{"formula": "a-SiO2 functionalized with OH at 4.1 groups/nm²", "case": "surface O atom (bonded to N of the adsorbate; 0.3 Å above the adsorbate-free surface's top heavy atom) beside reacted NF3 (split into FNO (with O from the slab, with no bond to the surface) and 2 × F (on Si)), coverage 0.69 × 10¹⁴ cm⁻²", "xc": "HSE06 ΔSCF on r2SCAN+rVV10 geometries", "remark": "its lab check passed, but had no case like this; one small patch, and a learned potential made the glass; the surface is metastable, as it has a lower form; other products may be lower; less sure, as electrons probably drifted into a level that the hole pulls down", "E_B(O 1s) (adsorbate-free surface E_vac = 0, calibrated to one experimental line) [eV]": 543.03, "O 1s binding energy shift relative to the substrate peak [eV]": 4.86}
{"formula": "hydroxylated (-111) face of monoclinic-phase HfO2 bearing 2.3 terminal and 2.3 bridging OH groups per square nanometer", "case": "O atom (in C8H13HfO; bonded to C and Hf, and to Hf of the surface) of the adsorbed product of the step O-H* + Hf(MeCp)2Me(OMe) → O-Hf(MeCp)Me(OMe)* + MeCpH, coverage 0.76 × 10¹⁴ cm⁻²", "xc": "r2SCAN ΔSCF on r2SCAN+rVV10 geometries", "remark": "its lab check passed, but had no case like this; the product may have lower forms", "E_B(O 1s) (adsorbate-free surface E_vac = 0, calibrated to one experimental line) [eV]": 536.94, "O 1s binding energy shift relative to the substrate peak [eV]": 1.74, "O 1s XPS shift due to initial-state effects, measured from the substrate's own peak [eV]": 1.05, "core-hole screening contribution to the O 1s BE shift relative to the substrate signal [eV]": 0.69}
{"formula": "F-terminated amorphous Al2O3 (7.2 F nm⁻²)", "case": "surface O atom (bonded to 3 Al, and to Zr of the adsorbate; 1.7 Å below the adsorbate-free surface's top heavy atom) beside intact adsorbed ZrCl4, coverage 0.90 × 10¹⁴ cm⁻²", "xc": "PBEsol ΔSCF on r2SCAN+rVV10 geometries", "remark": "its lab check passed, but had no case like this; one small patch, and a learned potential made the glass; the surface is metastable, as it has a lower form; a bond of the surface opens", "E_B(O 1s) (adsorbate-free surface E_vac = 0, calibrated to one experimental line) [eV]": 537.44, "O 1s binding energy shift relative to the substrate peak [eV]": -0.30}